First-principles data

Calculations on a pair made of a C substitutional on O and a Ga substitutional on Zr in monoclinic zirconium(IV) oxide [No. 14] (charge 0, spin 1/2, on the O site with 3 Zr at a mean 2.09 Å, about C1 symmetry, nucleus: Zr with 7 O at 2.04 to 2.35 Å, 3.32 Å from the atom with the most spin) with HSE06 hybrid DFT (remark: this charge is never the stable one) yield a quadrupole coupling eQVzz/h of ⁹¹Zr of 33.9 MHz, a field-gradient asymmetry η of 0.41, a net spin on the atom (in its Voronoi cell) of 0.011 electrons, a net s spin on the atom (in its PAW sphere) of 0.002 electrons, a net p spin on the atom (in its PAW sphere) of 0.001 electrons and a net d spin on the atom (in its PAW sphere) of 0.008 electrons.
Calculations on Sr on Hf's site next to Y on Hf's site in HfZrO4 [Pc] (polar orthorhombic phase, Hf and Zr in alternate (001) planes, charge 0, spin 1/2, about C1 symmetry, nucleus: Zr with 7 O at 2.06 to 2.23 Å, 2.13 Å from the atom with the most spin) with r²SCAN on HSE06 geometries (remark: a lower, rearranged state exists) yield a quadrupole coupling eQVzz/h of ⁹¹Zr of 30.7 MHz and a net spin on the atom (in its Voronoi cell) of -0.020 electrons.